DFT results

PBEsol gives cesium gold hydride (Cs2AuH5) (I4mm, no. 107) a hole mass (harmonic mean over directions) of 1.258 m_e, a shear modulus (Hill average) of 5.07 GPa, a Young's modulus (Hill average) of 13.30 GPa, an elastic constant C11 of 17.86 GPa and an elastic constant C12 of 7.87 GPa. LDA predicts that Ga2AlAsS3 (Cm) has a hole mass (harmonic mean over directions) of 0.499 m_e and a highest zone-centre vibration of the computed cell of 502.9 cm⁻¹. r²SCAN predicts that lanthanum scandium tantalum oxide (LaScTa2O8) (C2, no. 5) (remark: doubtful) has a hole mass (harmonic mean over directions) of 2.274 m_e. r²SCAN gives cesium bismuth indium bromide (CsBiIn2Br6) (R3, no. 146) a hole mass (harmonic mean over directions) of 0.878 m_e. r²SCAN+D3(BJ)-ATM predicts that Mg4ZnHgO6 (C2/m) (remark: doubtful) has a hole mass (harmonic mean over directions) of 1.327 m_e. LDA predicts that indium aluminum sulfide (In3AlS6) (Cm, no. 8) has a hole mass (harmonic mean over directions) of 1.173 m_e. r²SCAN predicts that cesium bifluoride (R-3m, no. 166) (remark: doubtful) has a hole mass (harmonic mean over directions) of 3.926 m_e. LDA predicts that Al4P3As (I-42m) has a hole mass (harmonic mean over directions) of 0.317 m_e. r²SCAN+SOC gives sodium hexachlorotitanate (P-3m1, no. 164) a hole mass (harmonic mean over directions) of 1.710 m_e. LDA predicts that scandium potassium telluride (ScKTe2) (P-3m1, no. 164) has a hole mass (harmonic mean over directions) of 0.240 m_e. PBEsol gives In4SiGe3O14 (P1, no. 1) (remark: doubtful) a hole mass (harmonic mean over directions) of 1.459 m_e. GAM gives YNaOS (R-3m) a hole mass (harmonic mean over directions) of 3.112 m_e.